{"formula": "NaRhS₂", "sg": "P3̄m1", "xc": "rSCAN", "remark": "doubtful: it includes the strain energy of another functional's geometry", "formation energy [eV/atom]": -0.94}
{"formula": "MoPd₇", "sg": "I4/mmm", "xc": "HSE06", "remark": "doubtful: it includes the strain energy of another functional's geometry", "formation energy [eV/atom]": -0.10}